Calculated properties

crystal  space group  theory  mean distance from Cd to its 3 nearest neighbours [Å]
Sr$_2$Cd$_2$In$_6$O$_{12}$Te  Fmm2  r2SCAN  2.219